Computed values

TiAlN2(001) surface in P4/mmm
functional: r²SCAN
adsorption energy of whole H2O in r2SCAN: -0.73 eV

Th3As5S in C2/m, (001) surface
functional: r²SCAN
adsorption energy of whole H2O in r2SCAN: -0.83 eV

Pt5CoCaSb(112) surface in P4/mmm
functional: r²SCAN
adsorption energy of whole H2O in r2SCAN: -0.81 eV

Ta2WPd in P4/nmm, (001) surface
functional: r²SCAN
adsorption energy of whole H2O in r2SCAN: -0.46 eV

RuSn2Ba3O9(001) surface in P4/mmm
functional: r²SCAN
adsorption energy of whole H2O in r2SCAN: -0.85 eV

In2Zr3N2(0001) surface in R-3m
functional: r²SCAN
adsorption energy of whole H2O in r2SCAN: -0.29 eV

Mn3N(010) surface in Cmmm
functional: r²SCAN
adsorption energy of whole H2O in r2SCAN: -0.35 eV

Al4Au5Ir9Mn8(001) surface in P4/mmm
functional: r²SCAN
adsorption energy of whole H2O in r2SCAN: -0.23 eV

Au2Hf3N2(001) surface in Pmmn
functional: r²SCAN
adsorption energy of whole H2O in r2SCAN: -0.37 eV

ScFe2Co4Pt9 in P4/mmm, (114) surface
functional: r²SCAN
adsorption energy of whole H2O in r2SCAN: -1.05 eV

Sr6Ge2V3O16(001) surface in I4/mmm
functional: r²SCAN
adsorption energy of whole H2O in r2SCAN: -0.82 eV

Al17Co6Fe2Ge3(100) surface in Amm2
functional: r²SCAN
adsorption energy of whole H2O in r2SCAN: -0.76 eV

AuWTa2(001) surface in P4/mmm
functional: r²SCAN
adsorption energy of whole H2O in r2SCAN: -0.79 eV

Mg2In12Sn10PTe23 in Imm2, (010) surface
functional: r²SCAN
adsorption energy of whole H2O in r2SCAN: -0.36 eV

TiO2 (titanium dioxide) in C2/m, (111) facet
functional: r²SCAN
adsorption energy of whole H2O in r2SCAN: -0.88 eV

Cu3Ga4Se8 in I-4m2, (001) surface
functional: r²SCAN
adsorption energy of whole H2O in r2SCAN: -0.57 eV